DFT results

At the rev-vdW-DF2//r2SCAN+rVV10 level, the reaction O-H* + InMe2(dmp) → O-InMe(dmp)* + CH4 (first ligand exchange; dmp = 3-dimethylaminopropyl) on wurtzite ZnO(0001) with a bridging hydroxyl coverage of 5.6 OH/nm² (1.08 nm² cell) (remark: not checked against measurements; the polar slab has an unscreened field) shows a binding energy before reaction (negative if bound) of -0.77 eV, a reaction energy with both reactants and products at infinite separation of -1.52 eV, an E(separated products, best site found) − E(separated reactants) of -1.76 eV, a reaction energy from separated reactants to adsorbed products, before desorption of -1.66 eV and an E_des (product) of 0.15 eV. At the r²SCAN level, the (V_O + F) complex near the interface of Al-doped HfO₂/SiO₂ on Si(001) (0.5 Å into the amorphous SiO2 from interface 2, the first interface of SiO2 with HfO2) (remark: one site in one model; the passivant doesn't stay bonded at the defect; not checked against measurements) shows an Eb (>0 bound) vs. interstitial F at 1.5 Å in a-SiO₂, EF at Si mid-gap of 1.05 eV and a fluorine binding energy relative to the interstitial 1.5 Å inside amorphous SiO₂, with the Fermi level at the silicon conduction band minimum (positive if bound) of 1.05 eV. At the DD-r2SCAN level, Pd on Cd's site in zinc-blende CdTe [F-43m] (net spin 2 μB at charge 0 and 1 μB at charge -1) (remark: such values missed their lab check) shows an emission FWHM at 0 K for hole capture in charge state -1 of 0.09 eV. According to PW6B95-D3(BJ)//ωB97X-D3(BJ), the gas-phase formation of In(CH₃CH₂O)F₂ and HF from InF₃ and CH₃CH₂OH by protonolysis has an enthalpy of reaction at 298 K of 16.1 kJ/mol. According to HSE06, Ti on Hf's site next to interstitial O in monoclinic HfO2 [P21/c] (charge +1, spin 1/2, about C1 symmetry, nucleus: O with 3 Hf at 2.06 to 2.12 Å and 1 O at 2.22 Å, 2.22 Å from the atom with the most spin) has a ¹⁷O isotropic hyperfine coupling constant of -28.5 MHz, an anisotropic part b of the ¹⁷O hyperfine interaction (A∥ = a_iso + 2b) of -27.2 MHz, a nuclear quadrupole coupling constant of ¹⁷O of -1.53 MHz, a quadrupolar asymmetry parameter ηQ of 0.56, a site spin magnetisation (Voronoi-cell integration) of 0.158 electrons and a s contribution to the site's PAW-sphere spin magnetisation of 0.005 electrons. At the r2SCAN ΔSCF on HSE06 geometries level, a Si atom (bonded to 2 H at 1.48 to 1.50 Å, 1 O at 1.65 Å and 1 Ge at 2.38 Å; bonded to the added H; 0.3 Å into the amorphous SiO2 from the Si0.75Ge0.25/SiO2 interface at the channel's lower face) at interstitial H (charge -1; 1.3 Å into the amorphous SiO2 from the Si0.75Ge0.25/SiO2 interface at the channel's lower face) in a stack of HfO₂/SiO₂ on Si₀.₇₅Ge₀.₂₅(001) pseudomorphically strained to Si (remark: atoms' shifts narrowly missed their lab check; one small model of the interface; the alloy is an ordered stand-in; the frozen core made Si's shifts 12% too large in test molecules) shows a Si 2p CLS vs. the same atom with the defect absent of -0.32 eV. According to HSE06 on r2SCAN geometries, an H atom (neighbours Zn at 1.64 Å (which has 3 O), In at 2.24 Å (5 O); nearest O at 2.61 and 2.70 Å) at an O vacancy with one H 2.7 Å away (charge -1; as H on metal; the missing O was bonded to 1 In, 1 Ga and 1 Zn; the metals nearest to the vacant site are Ga at 1.6 Å, Zn at 1.7 Å, In at 2.3 Å, Zn at 3.2 Å and Zn at 3.7 Å) in a-InGaZnO (In:Ga:Zn = 5:1:6) (remark: such values missed their lab check, which had only other elements; a learned potential made the glass; it may ionize in a larger cell; metals trap two of the electrons, and in HSE06 such forms are almost never as stable as charge +1) has a quadrupolar coupling C_Q(²H) of 0.045 MHz and a ηQ of 0.40. According to r²SCAN, F_O-Hᵢ in cubic Y₂O₃ [Ia-3] (charge 0, C1 symmetry, local vibrational mode: the highest of 3) has a Δω_harm (H→D at the defect) of -351.6 cm⁻¹ and a harmonic frequency ratio r = ω(H)/ω(D) for deuterium substitution of the defect's hydrogen of 1.399. According to HSE06 at r2SCAN's lattice, Si_In-V_In in zincblende InP [F-43m] (charge -1, C1 symmetry, local vibrational mode: the 3rd highest of 7) has a harmonic wavenumber for a supercell of 64 lattice sites with single-k-point sampling of 402 cm⁻¹. At the HSE06 on r2SCAN geometries level, an O atom (bonded to 1 In, 1 Ga and 1 Zn; 1.63 Å from the defect) at interstitial H (charge +1; as a hydroxyl; nearest metals Ga at 2.6 Å, Zn at 2.6 Å, In at 2.7 Å, In at 2.7 Å and In at 2.7 Å) in a-InGaZnO (In:Ga:Zn = 2:3:1) (remark: such values missed their lab check; a learned potential made the glass; the structure isn't a minimum in HSE06; includes a lasting rearrangement of the glass) shows a ¹⁷O quadrupolar coupling constant C_Q of -4.47 MHz. According to rev-vdW-DF2//r2SCAN+rVV10, the reaction O(surface) + 1/2 S2(g) → S(surface) + 1/2 O2(g) on initially bare α-quartz SiO2(0001), closed by siloxane bridges, after replacing 0.7 O per nm² by S (1.44 nm² cell) (remark: not checked against measurements) has a mean energy of reaction for building up this coverage from zero of 3.22 eV. According to rev-vdW-DF2, Ni(CH3C(CH2)CH3)(tmeda)Cl adsorbed on Al-terminated Ni2Al3(10-11) (tmeda: tetramethylethylenediamine) (remark: a pose with a barely broken bond is lower; some starts fell apart, so it may be short-lived) has a minimum adsorbate–surface Cl–Al distance of 2.31 Å, a max. Ni-C bond length (adsorbate) of 2.00 Å, a d_max(C-C) within the adsorbate of 1.52 Å, a max. Ni-N bond length (adsorbate) of 2.19 Å, a max. C-N bond length (adsorbate) of 1.48 Å and a Ni–Cl bond length in the adsorbate of 2.33 Å. According to ωB97M-V//r2SCAN+rVV10, AsH₃ on bare, buckled-dimer Si₀.₅Ge₀.₅(100) with p(2×2) periodicity (coverage 0.82 per nm², reacted: split into AsH2 (on Si) and H (on Si), 1 As-H bond opened) (remark: the same calculation in r2SCAN+rVV10 missed its lab check; one random arrangement of the alloy; other products may be lower) has a reactive adsorption energy from the gas (negative if exothermic) of -1.97 eV. At the r²SCAN level, a Zn atom (bonded to 4 O; 3.64 Å from the defect) at an O vacancy (charge +2; the missing O was bonded to 2 In and 1 Zn; nearest metals Zn at 2.3 Å, In at 2.3 Å, In at 2.8 Å, In at 3.1 Å and In at 3.2 Å) in amorphous In-Ga-Zn oxide (In:Ga:Zn = 2:1:3) (remark: such values missed their lab check; a learned potential made the glass; the sign means little, as η is near 1) shows a zinc-67 quadrupolar coupling C_Q of -11.9 MHz and a ηQ of 0.97. At the r²SCAN level, a Zn atom (bonded to 4 O; 2.42 Å from the defect) at interstitial H (charge +1; as a hydroxyl; nearest metals Ga at 2.3 Å, Zn at 2.4 Å, Zn at 2.5 Å, Zn at 2.7 Å and Ga at 2.9 Å) in a-InGaZnO (In:Ga:Zn = 1:3:2) (remark: such values missed their lab check; a learned potential made the glass; includes a lasting rearrangement of the glass) shows a zinc-67 quadrupolar coupling C_Q of 15.3 MHz and a ηQ of 0.56. At the RPBE//rev-vdW-DF2 level, the AlH₃(N(CH₃)₃) adsorbate on the Al,Ir-terminated IrAl(110) slab bearing 2.9 preadsorbed CH₂CHCH₂ per nm² (1.02 nm² cell) (remark: the same calculation in rev-vdW-DF2 missed its lab check on clean surfaces; a bond is so stretched that an adsorbate may be little more than its pieces; it may split as it lands) shows an E_ads − E_ads(clean surface), positive if weaker of 1.24 eV. According to HSE06 on r2SCAN geometries, an O atom (bonded to 2 In and 1 Ga; 3.58 Å from the defect) at an O vacancy (charge +2; the missing O was bonded to 2 In and 1 Ga; nearest metals Ga at 2.1 Å, In at 2.3 Å, In at 2.4 Å, In at 3.4 Å and In at 3.6 Å) in amorphous oxide of In and Ga in the atomic ratio 2:1 (remark: such values missed their lab check; a learned potential made the glass) has a ¹⁷O quadrupolar coupling constant C_Q of 5.19 MHz. According to rev-vdW-DF2, subsurface interstitial H under the Al-terminated Al3Ti(110) surface (the most weakly bound atom of an adsorbed layer of 10.0 H atoms/nm² (7 per cell), with the others left on the surface, most stable site 2.15 to 5 Å deep) has a H height above the topmost atoms of the clean surface of -3.89 Å, a d_min(H–Ti) of 1.80 Å, a d_min(H–Al) of 1.97 Å, a distance from H to its nearest H neighbor in the adlayer of 4.33 Å and a Bader charge of the hydrogen atom of -1.07 e. At the RPBE on rescaled r2SCAN geometries level, decohesion between adjacent (10-10) planes in Ti₂AlC [P6₃/mmc] (MAX-phase structure, a corrugated cut whose sides interlock by 0.88 Å, with Al outermost on both sides) (remark: not checked against measurements; may be of another magnetic state) shows a Griffith work of fracture after relaxation in a 1×1 in-plane cell (both fracture surfaces together) of 3.56 J m-2. At the HSE06 ΔSCF on r2SCAN+rVV10 geometries level, a C atom (in C10H31N5Ta; bonded to 3 H and N; one of 10 alike) of reacted Ta(NMe2)5 (turned into C10H31N5Ta (with H from the slab, on O)) on amorphous Al₂O₃ with a surface OH density of 7.2 nm⁻² (coverage 0.45 per nm²) (remark: not checked against measurements; one small patch, and a learned potential made the glass; the surface is metastable, as it has a lower form; other products may be lower) shows a C 1s CLS relative to the C bound to 3 H and N in gas-phase PDMAT of -0.02 eV. According to LAK on r2SCAN geometries, an In atom (bonded to 6 O; 3.59 Å from the defect) at an O vacancy holding two H (charge +2; as one H on metal and a hydroxyl; the missing O was bonded to 4 Zn; nearest metals Zn at 1.7 Å, Zn at 2.0 Å, Zn at 2.2 Å, Zn at 2.6 Å and In at 3.1 Å) in amorphous oxide of In and Zn in the atomic ratio 1:5 (remark: such values missed their lab check, which had only other elements; a learned potential made the glass; includes a lasting rearrangement of the glass; the sign means little, as η is near 1) has a quadrupole coupling constant C_Q of ¹¹⁵In of 87 MHz. According to r2SCAN+rVV10, the etch step (*Ge)SiH(OH)2 + HCl(g) → *GeH + SiHCl(OH)2(g) (HCl breaking the last Si-Ge back bond) on H-terminated Ge(111) (one H per surface Ge atom) (1.25 nm² cell) has an equilibrium length of the product's new Ge-H bond of 1.54 Å. At the RPBE//rev-vdW-DF2 level, the reaction Cu(acac)2(g) + [Al(N(CH3)2)3]2(g) → Cu(s) + 2 Al(N(CH3)2)2(acac)(g) + 2 CH3NCH2(g) + H2(g) (acac: acetylacetonate) (remark: this method missed its lab check, putting depositions too far uphill) shows a reaction energy (electronic) of -1.10 eV, a reaction free energy at 200 °C with each gas at 1 bar of -3.87 eV, a reaction free energy at 300 °C with each gas at 1 bar of -4.37 eV and a reaction free energy at 400 °C with each gas at 1 bar of -4.86 eV. At the LAK on r2SCAN geometries level, an In atom (neighbours O at 2.13, 2.13, 2.18, 2.26, 2.32 and 2.32 Å; nearest metal In at 3.17 Å; 3.32 Å from the defect) at an O vacancy (charge +2; the missing O was bonded to 4 In; nearest metals In at 2.1 Å, In at 2.3 Å, In at 2.6 Å, In at 2.7 Å and In at 3.3 Å) in amorphous form of In₂O₃ (remark: such values missed their lab check, which had only other elements; a learned potential made the glass) shows a quadrupole coupling constant C_Q of ¹¹⁵In of 107 MHz and a ηQ of 0.58.